First-principles data

Within GGA-PBEsol, Ba3In4O9 in R-3 (on the lattice of Ba3Sc4O9) is found to have a softest optical mode frequency at q = 0 (negative if unstable) of -114.0 cm-1, an average high-frequency dielectric constant of 4.706, a mean long-wavelength refractive index of 2.169 and a refractive index difference ne − no of 0.051.
Ni4ZnCuAl2 intermetallic in No. 65 was studied in HSE, where its softest optical mode frequency at q = 0 (negative if unstable) equals 94.15 cm-1.